Crystal, Space group, Case, Method, Remark, Result
tetragonal CdBeGe2P4, "I-4, No. 82", "point defect V_{Be}, at the chemical potential limit most favorable to the defect", r2SCAN with HSE06 band edges, further charges may be stable, formation energy with Fermi level in mid gap 1.25 eV
monoclinic PtCu2Y2Ba3O10 (11-1), "C2/m, No. 12", O termination above BaCu, DFT-r2SCAN, -, surface energy 0.91 J/m2
tungstenite (WS2), "P6_3/mmc, No. 194", point defect Zn_{W}, r2SCAN+rVV10 with HSE06 band edges, further charges may be stable, transition level above valence band (0/-1) 0.32 eV; transition level below conduction band (0/-1) 1.26 eV; transition level above valence band (-1/-2) 1.06 eV; transition level below conduction band (-1/-2) 0.51 eV
AgGeH2F8, P-1, -, r2SCAN+rVV10, -, nearest neighbours (H–F) 1.00 Å; nearest neighbours (Ge–F) 1.73 Å; nearest neighbours (Ag–F) 2.06 Å